DFT results

With HSE06 ΔSCF on r2SCAN geometries, we obtain for an O atom (neighbours Ga at 1.84 Å (which has 4 O), Zn at 1.96 Å (3 O), Zn at 2.09 Å (5 O), Zn at 2.23 Å (4 O); 2.83 Å from the defect) at an O vacancy holding one H (charge +1; as H on metal; the missing O was bonded to 1 Ga and 3 Zn; nearest metals Ga at 1.8 Å, Zn at 2.0 Å, Zn at 2.3 Å, Zn at 2.8 Å and Ga at 3.4 Å) in amorphous oxide with a metal composition of In:Ga:Zn = 1:3:6 (remark: not checked against measurements; a learned potential made the glass; without the cell's charged background, about 0.2 eV higher per unit of positive charge) an O 1s core-level shift (CLS) from the mean O binding energy in the pristine film of 0.01 eV. With r2SCAN ΔSCF on r2SCAN+rVV10 geometries, we obtain for an O atom (in CH3O3S; bonded to S, and to Ti of the surface; one of 2 alike) of reacted MeSO3H (split into CH3O3S (on Ti) and H (on O)) on hydroxylated anatase TiO2(001) surface (4.7 terminal OH/nm²) (adsorption density 0.78 nm⁻²) (remark: not checked against measurements; the real surface's full reconstruction is left out; other products may be lower) an O 1s XPS chemical shift from O bound to S in gas-phase methanesulfonic acid (MSA) of -0.74 eV, an initial-state part of the O 1s shift (relative to O bonded to S in gaseous MeSO3H) of 1.04 eV and a final-state (screening) part of the O 1s shift (relative to O bonded to S in gaseous MeSO3H) of -1.78 eV. With LAK ΔSCF on r2SCAN geometries, we obtain for an O atom (of a hydroxyl; neighbours Ga at 1.90 Å (which has 4 O), Ga at 2.05 Å (5 O); H at 0.984 Å; 0.98 Å from the defect) at interstitial H (charge +1; as a hydroxyl; nearest metals Ga at 2.4 Å, Ga at 2.4 Å, Ga at 2.8 Å, Zn at 3.0 Å and Ga at 3.1 Å) in amorphous oxide with a metal composition of In:Ga:Zn = 1:4:1 (remark: a learned potential made the glass; without the cell's charged background, about 0.2 eV higher per unit of positive charge) an O 1s core-level shift (CLS) from the mean O binding energy in the pristine film of 1.91 eV. With HSE06 ΔSCF on r2SCAN geometries, we obtain for an O atom (neighbours Ga at 1.90 Å (which has 5 O), Ga at 1.98 Å (4 O), In at 2.11 Å (5 O), Zn at 2.20 Å (5 O); 2.47 Å from the defect) at an O vacancy (charge 0; the missing O was bonded to 2 In and 2 Ga; nearest metals Ga at 1.6 Å, In at 1.8 Å, In at 2.5 Å, Ga at 2.8 Å and Zn at 2.9 Å) in amorphous oxide with a metal composition of In:Ga:Zn = 2:3:1 (remark: not checked against measurements; a learned potential made the glass) an O 1s core-level shift (CLS) from the mean O binding energy in the pristine film of 0.43 eV. Calculations on an O atom (bonded to 1 Si at 1.53 Å; 0.0 Å from the defect's centre; 5.4 Å into the amorphous SiO2 from the interface) at an O dangling bond (backed by one Si) (charge -1; 5.4 Å into the amorphous SiO2 from the interface) in a stack of SiO2/Si(001) under 1.5% biaxial compressive strain with PBEsol ΔSCF on HSE06 geometries (remark: atoms' shifts narrowly missed their lab check; one small model of the interface) yield a defect-induced shift in the O 1s binding energy of the same atom of -5.03 eV, an O 1s binding-energy shift excluding final-state screening, vs. the same atom with no defect of -4.11 eV and a final-state (screening) contribution to the O 1s binding energy shift relative to the same atom in the defect-free structure of -0.92 eV. Calculations on an O atom (of a hydroxyl; neighbours Ga at 2.08 Å (which has 5 O), Ga at 2.13 Å (5 O), In at 2.20 Å (6 O); H at 1.000 Å; 1.0 Å from the defect) at interstitial H (charge +1; as a hydroxyl; nearest metals In at 2.5 Å, In at 2.5 Å, In at 2.7 Å, Ga at 2.7 Å and Ga at 2.7 Å) in a-InGaO (In:Ga = 1:2) with LAK ΔSCF on r2SCAN geometries (remark: a learned potential made the glass; without the cell's charged background, about 0.2 eV higher per unit of positive charge) yield an O 1s core-level shift (CLS) from the mean O binding energy in the pristine film of 1.09 eV. With r2SCAN ΔSCF on HSE06 geometries, we obtain for an O atom (bonded to 1 Zn at 1.91 Å and 2 In at 2.10 to 2.23 Å; 2.7 Å from the defect's centre; 1.5 Å into the amorphous InGaZnO4 from the interface) at Cu on Ga's site with added H (charge 0; spin moment 1 μB; 3.6 Å into the amorphous InGaZnO4 from the interface) in a stack of amorphous SiO2 on amorphous InGaZnO4 (model 2) (remark: atoms' shifts narrowly missed their lab check; one small model of the interface; the mean of any spin-split line; a lower structure may be missing) a defect-induced shift in the O 1s binding energy of the same atom of -0.62 eV. Calculations on an O atom (bonded to 3 Zr at 2.00 to 2.14 Å; 2.8 Å from the defect's centre; 4.2 Å into the amorphous ZrO2 from the interface) at an O vacancy (charge 0; 5.6 Å into the amorphous ZrO2 from the interface) in a stack of non-crystalline ZrO2 layer over a non-crystalline Al2O3 underlayer with PBEsol ΔSCF on HSE06 geometries (remark: atoms' shifts narrowly missed their lab check; one small model of the interface) yield a defect-induced shift in the O 1s binding energy of the same atom of -0.05 eV, an O 1s binding-energy shift excluding final-state screening, vs. the same atom with no defect of 0.05 eV and a final-state (screening) contribution to the O 1s binding energy shift relative to the same atom in the defect-free structure of -0.10 eV.